Calculations on C on S's site in galena (PbS) (Fm-3m) with r²SCAN+rVV10 yield a Bader charge of the C atom (defect charge +2) of -0.69 e and a Bader charge of the C atom (defect charge -2) of -1.40 e.
Calculations on interstitial C in a stack of amorphous HfO2 between TiN(001) electrodes (in the electrode's outer plane at interface 1, 8.6×10¹³ per cm²) with DFT (PBEsol) (remark: one site in one model) yield a Bader charge of the C atom of -0.68 e.